Calculated properties

compound	symmetry	method	remark	result
RbFeMo2O8	P-3m1	r2SCAN+U	-	mean spins with what they induce (Fe) 5 μB
rhombohedral Hf₂V₃Ga	No. 166	r2SCAN meta-GGA	-	mean spins with what they induce (V) 1.33 μB
cubic Rb₄SrMn₃F₁₂	No. 229	r2SCAN+U	-	mean spins with what they induce (Mn) 5 μB
CuRhAsO6	Cc	r2SCAN+U	Some of its fitted couplings may be false, so none of these values can be relied on	mean spins with what they induce (Cu) 1.6 μB; mean spins with what they induce (Rh) 1.4 μB